Simulation summary

Formula & Space group & Functional & Remark & top zone-centre optical mode [cm-1] \\
\hline
MgZnO2 & Pmc2_1, orthorhombic & DFT-HSE06 & without LO-TO splitting & 564 \\